Computed values

compound  case  functional  remark  ε(+2/+1) − E_VBM (orthorhombic Hf0.5Zr0.5O2) [eV]  ε(+1/0) − E_VBM (orthorhombic Hf0.5Zr0.5O2) [eV]  ε(0/-1) − E_VBM (orthorhombic Hf0.5Zr0.5O2) [eV]
V_O–N pair near the orthorhombic Hf0.5Zr0.5O2(100)/amorphous Al2O3 heterointerface  0.0 Å into the amorphous Al2O3 from interface 1  HSE06  one site in one model; this method missed its lab check  1.87  2.40  2.45